{"compound": "anatase titania", "system": "Cu-for-Ti substitution, charge 0, spin 3/2, about C2v symmetry, nucleus: Ti with 6 O at 1.81 to 2.10 Å, 3.15 Å from the atom with the most spin, mean of 2 alike", "method": "DFT-HSE06", "remark": "hardly checked against measurements for such a metal; a lower, rearranged state exists", "⁴⁷Ti Fermi contact term a_iso [MHz]": 1.48, "anisotropic HFCC b(⁴⁷Ti) in A∥ = A_iso + 2b [MHz]": -0.14}